Simulation summary

Rb2CuCo3F12 [P-1] by r²SCAN+U -> number of 4p electrons per rubidium atom in filled states 6.0, centroid of the occupied Rb 4p PDOS (E_VBM = 0) -9.59 eV, number of 3d electrons per copper atom in filled states 9.1, centroid of the occupied Cu 3d PDOS (E_VBM = 0) -2.11 eV, number of 3d electrons per cobalt atom in filled states 6.8, centroid of the occupied Co 3d PDOS (E_VBM = 0) -4.66 eV